Simulation summary

the molybdenum bromide MoBr₃ [R-3c] was studied in r²SCAN+rVV10, where its density equals 5.34 g/cm3, its signed distance to the hull of all other phases (positive above) equals 98 meV atom⁻¹ and its atomisation energy per atom equals 3.28 eV/atom. Measurements on MoBr3 (hexagonal, P63/mcm) find a density of 4.89 g/cm³ (298 K).
Within DFT-PBE, the lithium zirconium silicide LiZr₂Si₂ [P4/mbm] is found to have a density of 4.64 g/cm3, an atomisation energy per atom of 5.29 eV/atom and a DOS at EF of 0.29 per eV per atom.
Within DFT-PBE, α-La₃Al₁₁ is found to have a density of 4.00 g/cm3, an atomisation energy per atom of 4.00 eV/atom and a DOS at EF of 0.29 per eV per atom.
the lithium silver titanium telluride LiAg₃TiTe₄ [P-43m] was studied in r²SCAN+rVV10, where its density equals 5.65 g/cm3, its signed distance to the hull of all other phases (positive above) equals 36 meV atom⁻¹ and its atomisation energy per atom equals 3.37 eV/atom.